First-principles data

| formula | space group | system | method | remark | I LVM energy (lowest of 3 modes, fixed host) [meV] | second-lowest of the three local vibrational mode energies of I (host atoms fixed) [meV] | vibrational quantum hν of I in a rigid host (stiffest of three modes) [meV] |
|---|---|---|---|---|---|---|---|
| IrSi | Pnma | I migration by the interstitial mechanism, at rest I takes a site of Si and pushes that atom out, at the highest saddle for diffusion within the (100) plane, I next to 2 Ir and 5 Si, host Ir/Si displaced off the lattice sites | r2SCAN | - | 20 | 26 | 28 |
| cubic Ni3Al | Pm-3m | interstitial I atom, most stable site, I takes a site of Al and pushes that atom out, I next to 12 Ni, one Al atom moved from its own site to a site of Ni, host Ni displaced off the lattice sites | r2SCAN | run without spin, though r2SCAN would give the crystal moments | 18 | 19 | 27 |
| orthorhombic NiSi | Pnma | interstitial I atom, most stable site, I takes a site of Si and pushes that atom out, I next to 5 Ni and 3 Si, one Si atom moved from its own site to a site of Ni, host Ni displaced off the lattice sites | r2SCAN | - | 18 | 19 | 22 |